Computed values

TiCs2PCl (P-6m2), (11-20) surface plane, 4.3 Å thick layer
functional: r2SCAN meta-GGA
net magnetic moment μ: 0.40 μ_B/atom

L10 FeNi (P4/mmm), (101) surface plane, 12.3 Å thick layer
functional: revPBE
net magnetic moment μ: 1.67 μ_B/atom

CsMn2P2 (I4/mmm), (101) surface, 3.7 Å film
functional: DFT (PBE)
net magnetic moment μ: 1.35 μ_B/atom

PdFe (R-3m)
functional: DFT (PBE)
net magnetic moment μ: 1.62 μ_B/atom
experimental value: PdFe (disordered fcc, Fm-3m): saturation moment per atom = 1.5 μB (298 K, atomically disordered)

CsCl-type RhFe, (110) surface plane, 6.3 Å thick layer
functional: DFT (PBEsol)
net magnetic moment μ: 2.13 μ_B/atom

Cu2SiO4 (I41/amd)
functional: r2SCAN meta-GGA
net magnetic moment μ: 0.29 μ_B/atom

TiCrCl6, sheet
functional: DFT (PBEsol)
net magnetic moment μ: 0.50 μ_B/atom

CdMnPI (P3m1), (11-20) surface plane, 7.8 Å thick layer
functional: DFT (PBE)
remark: doubtful: the cells may differ in a second way, such as a distortion that only some of them made, so their differences needn't come from the stated change
net magnetic moment μ: 0.74 μ_B/atom

Ag3Ni2 (C2/m)
functional: revPBE
net magnetic moment μ: 0.09 μ_B/atom

VFeS2Te2 (Cm), nanosheet, 1-layer
functional: vdW-DF-C09
net magnetic moment μ: 0.11 μ_B/atom

NiFe2Ru (P4/mmm), (110) surface plane, 8.4 Å thick layer
functional: r2SCAN meta-GGA
net magnetic moment μ: 2.05 μ_B/atom

PdNiCo4Fe6 (I4/mmm)
functional: LAK
net magnetic moment μ: 2.18 μ_B/atom